formula & symmetry & method & remark & SnSiGe$_{2}$–SnSiC$_{2}$ mixing energy (Imm2 endmembers as reference) [meV atom⁻¹] \\
\hline
Sn$_{2}$Si$_{2}$GeC$_{3}$ & Cm & PBE & doubtful: the cell and its end members may not have kept one structure & -13.71 \\